Simulation summary

According to PBEsol+DMFT, an As-on-Ge substitution in A15 Cr3Ge (1 in 8) has a largest lasting moment of a d shell in the paramagnet of 0.199 μB and a largest instantaneous moment of a d shell of 1.962 μB.
According to HISS, Ge7Si5 (space group Pm, no. 6) has a computed widest gap near the Fermi level of 1.314 eV and a computed gap between filled and empty levels of 1.314 eV.
At the SevenNet-l3i5 (machine-learned potential) level, a (1 1 0)-oriented surface of Y2NiZn (space group Fm-3m, no. 225) (12.1 Å film) shows a surface energy of 0.66 J/m2.
At the DFT (r2SCAN) level, a (11-20)-oriented surface of Sc4RhInGa2 (space group R-3m, no. 166) (4.7 Å film) shows a surface energy of 1.12 J/m2.